Task: estimate the HSE06 hybrid DFT result for a two-dimensional (2D) nanosheet of Ga2Se2Te.
Answer: theoretical band-gap energy 0.00 eV

Q: What does GGA-PBEsol give for HfSi4C5 in I-4?
A: The hole effective mass mh* harmonically averaged over directions is 1.250 mₑ, the modulus of rigidity (Hill average) is 105.8 GPa, the aggregate Young's modulus Y (VRH) is 270.5 GPa, the elastic stiffness coefficient c11 is 319.1 GPa and the elastic stiffness coefficient c12 is 131.6 GPa.

Q: What does GGA-PBE give for a two-dimensional (2D) nanosheet of In2Ga2Se3Te (remark: doubtful)?
A: The ionization energy is 5.21 eV.

Task: estimate the PBE0 result for CdMnSe2 in Pm (+1% (100) biaxial strain).
Answer: max. atomic spin moment ms 4.487 μ_B

Q: What does GGA-PBE give for BaCuB2O5 in C2?
A: The magnetic moment per atom is 0.11 μ_B/atom.

Task: estimate the MACE-MPA-0 (machine-learned potential) result for In2NSb in P-4m2 (remark: doubtful: it relaxed to a cell whose proportions differ from the given one's by over 8%).
Answer: lowest ω_opt(Γ) (< 0 if imaginary) 57.81 cm⁻¹

Q: What does PET-OMat-S+D3(BJ) (machine-learned potential) give for rock-salt MgSe in Fm-3m (+1.5% uniaxial strain along [110])?
A: The strain energy is 1.459 meV per atom and the σ (uniaxial, tension positive) is 1.580 GPa.

Q: What does r2SCAN meta-GGA give for half-Heusler titanium cobalt antimonide?
A: The V/N is 16.7 Å³ per atom.